| Crystal | Space group | Case | Functional | Remark | Result | measured |
|---|---|---|---|---|---|---|
| ScSbSe3 | R3m | - | G₀W₀@r2SCAN, with spin-orbit coupling where it matters, at 300 K | - | G0W0 hole density-of-states effective mass 0.73 m0 | - |
| Th3P4 | I-43d | - | r2SCAN | - | formation energy -1.63 eV/atom | formation enthalpy = -273 kcal/mol (single crystal, 298 K) |
| LiDy4MgHfTaO12 | P-1 | - | HSE06 | 4f levels left out | calculated electronic band gap 5.66 eV | - |
| Ta2CuC | P6_3/mmc | - | r2SCAN | - | average volume per atom 13.7 Å³/atom | - |
| (11-21)-oriented Ac5Pb3Ge surface | P6_3/mcm | - | r2SCAN | - | surface energy 0.76 J/m2 | - |
| (112)-oriented Mg2CoGaGe2 surface | P-4m2 | non-spin-polarized | r2SCAN | - | surface energy 0.86 J/m2 | - |
| (101)-oriented ordered CuInTe1.5S0.5 surface | C2 | - | r2SCAN+rVV10 | - | surface energy 0.51 J/m2 | - |
| LiZnGaN2 | P-4m2 | - | HSE06 | - | formation energy -0.27 eV/atom | - |
| SbTeI | C2/m | - | DD-RSH-CAM with spin-orbit coupling | - | calculated electronic band gap 1.11 eV | SbTeI (phase not stated): optical gap = 1.25 eV (along c, E parallel to c) |
| LiAgGe2Cl6 | Pa-3 | window: 120 400 | r2SCAN | with a line 67% as strong at 162 cm⁻¹ | Raman shift of the strongest line from 120 to 400 cm⁻¹ 358 cm-1 | - |
| (111)-oriented Ta2Ru4ZnSn surface | P4/mmm | - | r2SCAN | - | surface energy 2.69 J/m2 | - |
| NaCuS | R3m | (11-23) surface | r2SCAN+rVV10 | may be polar | surface energy 0.50 J/m2 | - |
| GaCrVO4F | C2/m | - | r2SCAN+U | - | formation energy -2.48 eV/atom | - |
| Y5Ga2Pb13 | P2/m | - | r2SCAN | - | formation energy -0.37 eV/atom | - |
| CsAgIn2Te4 | P3_121 | - | r2SCAN+rVV10 | - | bulk elastic modulus 24 GPa | - |
| ordered MgHf0.5Zr1.5N3 | P-1 | - | r2SCAN | - | shear elastic modulus 172 GPa; Young's modulus E 413 GPa | - |
| (110)-oriented Hf8C3N2 surface | C2/m | - | r2SCAN | - | E_vac − EF 3.39 eV | - |
| CdZn3Se4 | Pmn21 | - | r2SCAN+rVV10 | - | average volume per atom 23.8 Å³/atom | - |
| KGa3SnP4 | P3m1 | temperature: 300 | Boltzmann equation in PET-MAD, on a structure that the potential relaxed and DFT didn't | - | average lattice thermal conductivity at room temperature from the Boltzmann transport equation with a machine-learned potential 10.33 W/m·K; largest eigenvalue of the κl tensor at room temperature (MLIP + BTE) 13.91 W/m·K; lowest principal lattice thermal conductivity (LTC) at room temperature from a phonon BTE calculation with a machine learning potential (MLP) 3.17 W/m·K; ratio of κL along the most conductive direction to that along the least conductive at room temperature (Boltzmann transport, ML interatomic potential) 4.39; directionally averaged lattice thermal conductivity κL of the isotopically pure crystal at room temperature from the phonon BTE with an ML potential 10.92 W/m·K; mean frequency-normalised phonon linewidth at room temperature from MLIP-based Boltzmann transport 0.75 % | - |
| TbBiV2W2O12 | Pc | temperature: 300 | r2SCAN+U | without scattering by spins | phonon thermal conductivity κph in the direction where it is highest, from the Boltzmann equation with r2SCAN+U at room temperature 4.30 W/m·K; average lattice thermal conductivity of the isotopically pure crystal at room temperature (BTE, r2SCAN+U) 3.37 W/m·K; BTE-calculated LTC along the a axis at room temperature using r2SCAN+U 4.30 W/m·K; r2SCAN+U phonon thermal conductivity in the b direction at room temperature from the Boltzmann transport equation 2.61 W/m·K; κL along c at room temperature (r2SCAN+U, phonon BTE) 3.20 W/m·K | - |
| ThRhPt2 | P4/mmm | no spin | r2SCAN+rVV10 | - | average volume per atom 18.0 Å³/atom | - |
| KLi2Al3AsP3 | Imm2 | - | HSE06 | - | calculated direct gap Eg^dir 1.07 eV | - |
| orthorhombic PdGe | - | - | r2SCAN with the coupling to phonons | - | Sommerfeld coefficient γ (r2SCAN, SOC-corrected where applicable) 1.59 mJ/(mol K²) | - |
| TiSe2 | P6_3/mmc | - | r2SCAN+D4 | - | net magnetization 0.00 μB per atom | - |
| SrSb2Te10 | C222_1 | - | HSE06 | - | calculated electronic band gap 0.94 eV | - |
| ZnAlReN4 | I-4 | - | HSE06 | - | average volume per atom 13.3 Å³/atom | - |
| Li10Au3Zn4GaAl2As10 | C2 | - | HSE06 | - | calculated direct gap Eg^dir 0.85 eV; ρ_calc 5.62 g/cm^3; ΔE vs. competing phases 32 meV atom⁻¹ | - |
| HfN | P6_3/mmc | - | r2SCAN, for the best-conducting or the mean polarisation | - | threshold energy for interband transitions to give ε″ = 1 (most conductive or averaged polarisation) 0.35 eV | - |
| Nb2VO4 | Pnnm | - | r2SCAN+U with the gap of HSE06, with independent particles | - | film extinction coefficient at 365 nm 1.14; index of refraction of the film at 365 nm 3.51 | - |
| (210)-oriented AcN surface | Fm-3m | - | r2SCAN | - | surface energy 0.75 J/m2 | - |
| ScTiPd6 | Fm-3m | - | r2SCAN | - | ρ_calc 10.00 g/cm^3; ΔE vs. competing phases -1 meV atom⁻¹; cohesive energy (E_coh) 4.94 eV/atom; electronic density of states at the Fermi level N(EF) 0.26 per eV per atom | - |
| ilmenite-type ZnTiO3 | R-3 | - | HSE06 | - | average volume per atom 10.3 Å³/atom | - |